First-principles data

Zr(OiPr)4 adsorbed on bare Cu(111) (coverage 0.67 per nm², intact) was studied in rev-vdW-DF2, where its closest bonding distance of adsorbate O to surface Cu equals 2.20 Å.